amorphous ternary oxide containing indium and gallium in a mole ratio of 1 to 2, O atom (neighbours Ga at 1.85 Å (which has 4 O), Ga at 1.89 Å (4 O), Ga at 2.05 Å (5 O); 2.8 Å from the defect) at an O vacancy (charge +2; the missing O was bonded to 1 In and 2 Ga; nearest metals In at 2.1 Å, Ga at 2.2 Å, Ga at 2.4 Å, Ga at 3.0 Å and Ga at 3.7 Å) | LAK with a full core hole on r²SCAN geometries (remark: such values missed their lab check; a learned potential made the glass; includes a lasting rearrangement of the glass) | defect-induced shift of the same atom's O K-edge onset 0.43 eV | shift in the center of gravity of the O K-edge absorption relative to the same atom without the defect 0.12 eV
N-covered Ge(100) at 6.3 N atoms/nm², starting from the clean p(2×2) buckled-dimer surface, 1.28 nm² cell | rev-vdW-DF2//r²SCAN+rVV10 (remark: a rebuilt layer, which a real surface needn't reach; r2SCAN+rVV10 missed its lab check on level shifts) | ΔE$_{vac}$ vs. the unmodified surface (referenced to the potential deep in the slab) 0.11 eV